Calculated properties

Fe3N2 (iron nitride) [Pnma, #62], (100) surface, thickness t = 8.5 Å by hybrid DFT (HSE06) -> N(E) within ~0.2 eV of EF 0.160 states/eV per atom, spin polarisation in the vicinity of the Fermi level -45.47 %, highest spin moment of any atom 3.290 μB
Ag2GeSbS4 [Pmn21, #31], Se_S (site 2 of 3), 1 of 16 replaced by hybrid DFT (HSE06) (remark: doubtful: the cells may differ in a second way, such as a distortion that only some of them made, so their differences needn't come from the stated change) -> N(E) within ~0.4 eV of EF 0.106 states/eV per atom